Calculated properties

Within r2SCAN+U, silver copper fluoride (Ag2Cu3F8) in #2 is found to have a principal EFG component V_zz at the Ag site of 3.31 ×10²¹ V/m² and an EFG asymmetry parameter η at the Ag site of 0.69. potassium plutonium zirconium selenide (K3Pu2ZrSe6) in #12 was studied in r2SCAN+rVV10, where its magnetic polarization J equals 0.37 T and its spin polarization at the Fermi level equals 100 %. Within r2SCAN meta-GGA, PaTeClO6 in #74 is found to have a CBM effective mass of 1.50 m0. AgZnPS4 in #82 was studied in r2SCAN meta-GGA, where its calculated volume deformation potential of the minimum direct band gap equals 1.33 eV and its bulk modulus under hydrostatic loading equals 40.3 GPa. BaSbO3 in #12 was studied in r2SCAN meta-GGA, where its energy separation between the two highest valence bands equals 2.15 eV. Within r2SCAN+U, copper zinc ruthenium oxide (CuZnRuO4) in #74 is found to have a formation enthalpy of -1.23 eV atom⁻¹. Mg4Pd5Au4 intermetallic in #87 was studied in r2SCAN meta-GGA, where its average Bader volume of Mg equals 5.5 Å^3, its average Bader volume of Pd equals 19.7 Å^3 and its average Bader volume of Au equals 22.4 Å^3. Within r2SCAN meta-GGA, Ag2Au9Zn4 in P-3m1 is found to have an Ag 4d projected DOS at the Fermi level (states/eV per Ag atom) of 0.043, an Au 5d projected DOS at the Fermi level (states/eV per Au atom) of 0.069 and a Zn 3d projected DOS at the Fermi level (states/eV per Zn atom) of 0.005. ScTi3 intermetallic in #25 was studied in r2SCAN meta-GGA, where its worst-axis ρ_0λ equals 24.8 ×10⁻¹⁶ Ω m². CaY4Mg5 in P4/mmm was studied in r2SCAN meta-GGA (remark: metallic, and in good metals electrons carry most of the heat), where its ratio of bulk modulus to shear modulus equals 1.65, its speed of longitudinal sound waves equals 4.88 km s⁻¹, its speed of sound (transverse waves) equals 2.83 km s⁻¹, its average speed of sound equals 3.14 km s⁻¹, its T_Debye equals 306 K and its minimum lattice thermal conductivity equals 0.63 W/mK. Sb2O(SO4)(TeO3) in P-1 was studied in r2SCAN meta-GGA, where its density-of-states mass of conduction electrons equals 3.4 m0, its effective density of states in the conduction band at 300 K equals 1.5e+20 cm⁻³, its energy separation to the next conduction band equals 0.09 eV, its hole effective mass equals 2.1 m0, its hole density-of-states effective mass equals 2.0 m0 and its valence-band effective DOS at 300 K equals 7e+19 cm⁻³. ZrNbRh6 in P63/mmc was studied in r2SCAN meta-GGA, where its spectral position of the reflectivity minimum equals 670 nm and its R at the reflectance dip equals 54 %. Within r2SCAN+rVV10, ordered LaTe0.8S0.2 in #139 is found to have a C11 of 94.4 GPa, a C12 of 65.7 GPa, a C13 of 27.6 GPa, a C33 of 133 GPa, a C44 of 15.2 GPa and a C66 of 73.7 GPa. nickel phosphide (Ni7P4) in #187 was studied in r2SCAN meta-GGA, where its shortest Ni–P distance equals 2.15 angstrom. CaPdAl2 intermetallic in #63 was studied in r2SCAN meta-GGA, where its average Bader volume of Ca equals 14.2 Å^3, its average Bader volume of Pd equals 33.4 Å^3 and its average Bader volume of Al equals 16.1 Å^3. LaYSc3 intermetallic in #12 was studied in r2SCAN meta-GGA, where its incompressibility equals 43 GPa. Within r2SCAN+rVV10, Cs3LiU2Se6 in C2/m is found to have a principal EFG component V_zz at the Li site of 0.03 ×10²¹ V/m². strontium aluminum silicide (Sr5Al5Si) in #187 was studied in r2SCAN meta-GGA, where its interband part of Im ε(ω) at a photon energy of 0.5 eV equals 23, its interband part of Im ε(ω) at a photon energy of 0.75 eV equals 19, its interband part of Im ε(ω) at a photon energy of 1 eV equals 23, its interband part of Im ε(ω) at a photon energy of 1.25 eV equals 30, its interband part of Im ε(ω) at a photon energy of 1.5 eV equals 24 and its interband part of Im ε(ω) at a photon energy of 2 eV equals 21. Within r2SCAN meta-GGA, CaLa14Al intermetallic in #123 is found to have an average volume per atom of 36.1 A^3/atom. AgCu2TaS4 in P-42m was studied in r2SCAN meta-GGA, where its in-plane (ab) hole effective mass equals 1.3 m0 and its effective mass of holes in the c direction equals 0.68 m0. Li3ScCd4 intermetallic in #123 was studied in r2SCAN meta-GGA, where its average volume per atom equals 18.8 A^3/atom. Within r2SCAN shifted to the HSE06 gap+SOC, Ba3PbBr4F4 in P4mm is found to have a refractive index extrapolated to infinite wavelength of 1.90, an optical permittivity ε_opt of 3.59, a refractive index at a wavelength of 589 nm of 1.94, a Δn (long-wavelength limit) of 0.032, an optical anisotropy Δn (589 nm) of 0.038 and a reciprocal dispersive power of 25. copper gold fluoride (Cu2AuF6) in #15 was studied in r2SCAN meta-GGA, where its VB1–VB2 splitting in the spin channel of the VBM equals 0.67 eV. Li2ScIrO6 in P21/c was studied in r2SCAN meta-GGA, where its calculated band gap E_g equals 0.00 eV.